{"compound": "orthorhombic BaBiO(BO3)", "space_group": "Pnma", "method": "HSE06", "theoretical minimum direct energy gap [eV]": 5.13, "theoretical band gap with SOC [eV]": 4.75, "theoretical smallest direct gap including spin–orbit coupling (SOC) [eV]": 4.86}
{"compound": "monoclinic Pb2HgO2F2", "space_group": "C2/m", "method": "r2SCAN", "theoretical minimum direct energy gap [eV]": 3.07, "theoretical band gap with SOC [eV]": 2.70}
{"compound": "orthorhombic thallium silver fluoride TlAgF5", "space_group": "Immm", "method": "HSE06", "theoretical minimum direct energy gap [eV]": 2.61, "theoretical band gap with SOC [eV]": 2.25}
{"compound": "K2Ni2HfSe4", "space_group": "P-1", "method": "HSE06", "theoretical minimum direct energy gap [eV]": 0.76, "theoretical band gap with SOC [eV]": 0.76}
{"compound": "AgAlSi2O6", "space_group": "C2/c", "method": "r2SCAN", "theoretical minimum direct energy gap [eV]": 3.17}
{"compound": "Rb6RhF12", "space_group": "P-1", "method": "HSE06", "theoretical minimum direct energy gap [eV]": 2.33}
{"compound": "rhombohedral zinc manganese oxide ZnMn4O8", "space_group": "R-3m", "method": "HSE06", "theoretical minimum direct energy gap [eV]": 1.30}
{"compound": "tetragonal Bi2O2Te", "space_group": "I4/mmm", "method": "HSE06", "theoretical minimum direct energy gap [eV]": 1.66, "theoretical band gap with SOC [eV]": 0.06, "theoretical smallest direct gap including spin–orbit coupling (SOC) [eV]": 1.03}
{"compound": "monoclinic strontium rhenium oxide Sr7Re4O19", "space_group": "C2/m", "method": "HSE06", "theoretical minimum direct energy gap [eV]": 1.18}
{"compound": "triclinic magnesium aluminum boride MgAl2B28", "space_group": "P1", "method": "HSE06", "theoretical minimum direct energy gap [eV]": 1.53, "theoretical band gap with SOC [eV]": 1.38}
{"compound": "Cs2SmYS4", "space_group": "P2/m", "method": "HSE06", "remark": "4f levels left out", "theoretical minimum direct energy gap [eV]": 3.01}
{"compound": "triclinic Cs2TiTe2Se", "space_group": "P-1", "method": "HSE06", "theoretical minimum direct energy gap [eV]": 1.67, "theoretical band gap with SOC [eV]": 1.61, "theoretical smallest direct gap including spin–orbit coupling (SOC) [eV]": 1.61}
{"compound": "trigonal cesium silver mercury chloride Cs3AgHg2Cl8", "space_group": "P-3m1", "method": "HSE06", "theoretical minimum direct energy gap [eV]": 2.74, "theoretical band gap with SOC [eV]": 2.68, "theoretical smallest direct gap including spin–orbit coupling (SOC) [eV]": 2.68}
{"compound": "monoclinic FeP4O12", "space_group": "C2/c", "method": "HSE06", "theoretical minimum direct energy gap [eV]": 0.34}
{"compound": "monoclinic thallium strontium plutonium selenide Tl2SrPuSe4", "space_group": "P2/m", "method": "HSE06", "theoretical minimum direct energy gap [eV]": 0.60}
{"compound": "monoclinic CeSe2S", "space_group": "P2_1/m", "method": "HSE06", "theoretical minimum direct energy gap [eV]": 1.57, "theoretical band gap with SOC [eV]": 1.37, "theoretical smallest direct gap including spin–orbit coupling (SOC) [eV]": 1.42}
{"compound": "rhombohedral C8H24O12Si8", "space_group": "R-3", "method": "HSE06", "theoretical minimum direct energy gap [eV]": 7.44, "theoretical band gap with SOC [eV]": 7.44}
{"compound": "tetragonal zinc gallium sulfide ZnGa2S4", "space_group": "P-42m", "method": "HSE06", "theoretical minimum direct energy gap [eV]": 3.18, "theoretical band gap with SOC [eV]": 3.16}
{"compound": "orthorhombic K2RuONI5", "space_group": "Pnma", "method": "HSE06", "theoretical minimum direct energy gap [eV]": 2.23, "theoretical band gap with SOC [eV]": 2.02, "theoretical smallest direct gap including spin–orbit coupling (SOC) [eV]": 2.08}
{"compound": "Cs3Ga3V4O16", "space_group": "P-1", "method": "HSE06", "theoretical minimum direct energy gap [eV]": 4.46, "theoretical band gap with SOC [eV]": 4.40}
{"compound": "trigonal cesium strontium lanthanum bromide CsSrLaBr6", "space_group": "P-31c", "method": "HSE06", "theoretical minimum direct energy gap [eV]": 5.90, "theoretical band gap with SOC [eV]": 5.76, "theoretical smallest direct gap including spin–orbit coupling (SOC) [eV]": 5.80}
{"compound": "tetragonal barium bismuth cobalt oxide Ba2BiCoO6", "space_group": "I4/mmm", "method": "HSE06", "theoretical minimum direct energy gap [eV]": 1.47, "theoretical band gap with SOC [eV]": 1.35}
{"compound": "triclinic K4CoP2S8", "space_group": "P-1", "method": "HSE06", "theoretical minimum direct energy gap [eV]": 3.07}
{"compound": "monoclinic lutetium bromide Lu2Br3", "space_group": "C2/m", "method": "HSE06", "theoretical minimum direct energy gap [eV]": 1.53, "theoretical band gap with SOC [eV]": 1.25}